Computed values

formula	system	method	remark	result
CH2CC adsorbed on Si/Ti-terminated Ti5Si3(0001)	-	optB88-vdW//rev-vdW-DF2	the same calculation in rev-vdW-DF2 missed its lab check; the program warned about an electronic state	formation energy (against CH4(g) and H2(g)) 2.52 eV
amorphous InGaZnO₄ bearing 6.9 OH groups per square nanometer	F atom (in F4HMoO; bonded to Mo; accepting an H bond from O; one of 4 alike) of the adsorbed product of the step O-MoF5* + H2O → O-MoF4(OH)* + HF (earlier: MoF6 binds at O-H and loses F as HF), coverage 0.86 × 10¹⁴ cm⁻²	r2SCAN+rVV10	one small patch, and a learned potential made the glass; the surface is metastable, as it has a lower form; the product may have lower forms	bond length F-Mo 1.90 Å; hydrogen-bond length from H to its acceptor (accepted from O) 1.85 Å; height above the adsorbate-free surface's top heavy atom 0.5 Å
thermal ALD of ZrSi₂ from the precursor ZrCl₄ and the co-reactant SiH₄ on Si-terminated ZrSi₂(021) (axes c < a < b)	doses: 10 Pa for 2 s then 100 Pa for 10 s, with 5 s purges	a mean-field microkinetic model on r2SCAN+rVV10//rev-vdW-DF2 (worse than guessing on published processes)	this model missed its lab check; some by-products' volatility is assumed; no growth of ZrSi2; that may be false, as this functional puts deposition too far uphill	net Si growth per cycle (100 °C) 0.00 atoms/nm²; net Zr growth per cycle (100 °C) 0.00 atoms/nm²; net Si growth per cycle (200 °C) 0.00 atoms/nm²; net Zr growth per cycle (200 °C) 0.00 atoms/nm²; net Si growth per cycle (300 °C) 0.00 atoms/nm²; net Zr growth per cycle (300 °C) 0.00 atoms/nm²
short-circuited TiN(111)/Pca2_1-HfO₂(001)/TiN(111) heterostructure with each electrode terminated by its Ti plane	8 cation planes thick, rock-salt TiN strained to fit the film, abrupt single-domain model, polarization counted from cubic fluorite, with 1/2 O removed and 1/2 N added for each outermost cation at its top interface	LDA on r2SCAN+rVV10 geometries	not checked against measurements; a band edge is near the Fermi level in r2SCAN+rVV10, so carriers may spill into the film; electrons in the film probably pin an interface's barrier; such voltages were far off in lab checks, mostly with the wrong sign	built-in voltage (top electron barrier minus bottom, at zero displacement field) -0.18 V
subsurface interstitial C under the N-terminated ε-TaN(10-11) surface	1.2 C nm⁻², minimum-energy site for 2.15 Å ≤ depth ≤ 4.3 Å	rev-vdW-DF2	metastable, as a structure with a displaced host atom lies lower	largest displacement of a host atom 0.27 Å; strain energy of the host lattice 0.93 eV
antipolar o-Hf₀.₅Zr₀.₅O₂ (100) film (Pbca, freestanding, 6 cation layers thick)	top and bottom each with 1 replacement(s) of one O by 2 Cl per 27 Å² cell, alternating atomic layers of Hf and Zr, (hkl) in the 10.0 × 5.2 × 5.1 Å setting	one-shot HSE06 on r2SCAN+rVV10 orbitals and geometries	not checked against measurements; the bare film is only metastable	energy change from the bare film (per O replaced by 2 Cl, taking up HCl and giving off H2O, negative if favorable) -1.325 eV; change in ionisation energy from the bare film (from the bulk band edge, mean of both faces) 1.15 eV
beta-gallium(III) oxide	pair made of an O monovacancy and a substitutional C impurity at the O site (V(O)–C(O)), at O sites with 4 Ga neighbors (average 2.01 Å) and 3 Ga neighbors (average 1.87 Å), spin moment 0 μB in the +2 charge state and 1 μB in the +1 charge state, with the +1 charge state in a metastable structure	DD-r2SCAN	one charge is never the lowest (negative U); from an extrapolated curve; such values missed their lab check	relaxation energy (charge +1, from the geometry of charge +2) 1.69 eV
elementary step SiH₄* + Cl* → SiH₃* + HCl* on HfSi(210) with Si termination (b < c < a setting)	-	harmonic transition-state theory on rev-vdW-DF2	this method missed its lab check on barriers; the path's real top is probably higher; only an estimate, as no saddle converged; a reactant or product has no intact minimum	log10 of the forward rate constant in s⁻¹ (200 °C, per site at unit coverages) -6.8; log10 of the forward rate constant in s⁻¹ (300 °C, per site at unit coverages) -3.2; log10 of the forward rate constant in s⁻¹ (400 °C, per site at unit coverages) -0.7
Mo(110), with half a layer of O in threefold hollows (2×1)	C atom (in C13H17HfO; bonded to 3 H and C; 4.8 Å above the adsorbate-free surface's top heavy atom) of reacted Hf(MeCp)2Me(OMe) (split into C13H17HfO (on Mo and O) and CH3 (on Mo)), coverage 0.55 per nm²	r2SCAN+rVV10	other products may be lower	bond length C-H 1.09 Å; bond length C-C 1.49 Å
clean InAs(110)	reaction PH2C(CH3)3(g) → PHC(CH3)3* + H* (dissociative adsorption; PHC(CH3)3 goes to the In atom and H to the As atom) at two bonded surface atoms (bare In and bare As), 1.57 nm² cell	r2SCAN+rVV10	-	length of the new P-In bond in the product 2.54 Å; length of the new H-As bond in the product 1.51 Å
interstitial hydrogen near the interface of an Al₂O₃ layer on In-terminated InP(001)	1.7 Å into the InP from interface 2, the lower cation-terminated (001) face of InP against Al2O3, bonded to 1 P at charge +1, bonded to 1 P at charge -1	HSE06 hybrid DFT	one site in one model; its depth differs with its charge	net spin moment (charge state -1) 0.00 μB; length of the H atom's shortest bond, to P (charge state -1) 1.424 Å; intrinsic atomic orbital (IAO) charge of the H atom (charge state -1) -0.01 e
a-GaZnO (Ga:Zn = 1:2)	interstitial H (charge 0; as H on metal; nearest metals Zn at 1.9 Å, Zn at 1.9 Å, Zn at 2.8 Å, Ga at 2.9 Å and Ga at 3.4 Å)	HSE06 hybrid DFT	not checked against measurements; a learned potential made the glass; the structure isn't a minimum in HSE06	energy relative to the mean of the two neighbouring charge states (positive if this form is never stable, counting only the hydride at -1) 1.78 eV